Ta2RuPdSn2 (I-42d) by r2SCAN meta-GGA -> E_f -0.3 eV/atom
Cu1 S5 Sr2 Ta1 (Cmc21) by r2SCAN meta-GGA -> E_f -1.5 eV/atom